Calculated properties

Calculations on GaB3P2Sb2 (Amm2, No. 38) with hybrid DFT (HSE06) (remark: doubtful: it includes the strain energy of another functional's geometry) yield an E_f of 0.15 eV/atom. With PET-OMAD-S (machine-learned potential), we obtain for Ta4W5 (P-3m1, No. 164) an E_f of -0.09 eV/atom.